DFT results

* monoclinic HfO2 (space group P21/c), In on Hf's site next to Nb on Hf's site, charge +1, spin 1/2, about C1 symmetry, nucleus: Nb with 7 O at 1.88 to 2.26 Å, part of the defect, 3.75 Å from the atom with the most spin: r2SCAN on HSE06 geometries (remark: not checked against measurements) ⁹³Nb quadrupolar coupling constant (CQ) -52.0 MHz